Fe3B4 (Immm), (010) surface, 5.9 Å film by HSE => calculated energy band gap 0.00 eV
ZnTiMg (P4/nmm) by r²SCAN => DOS within ~0.4 eV of E_F 0.669 states/eV per atom
W3TaS8 (Imm2) by optB88-vdW => DOS within ~0.4 eV of E_F 0.241 states/eV per atom
CrNbTe5 (P2_1/m) by GGA-PBEsol => lattice parameter along the a axis 9.799 angstrom, lattice parameter b 3.702 angstrom, c-axis lattice parameter 11.17 angstrom, density 7.116 g/cm^3, nearest-neighbor distance averaged over all atoms 2.735 angstrom, β (conventional cell) 115.6 degrees